crystal  space group  theory  net magnetic moment [μB/atom]
Co2NiPt  I4/mmm  r²SCAN+rVV10  1.24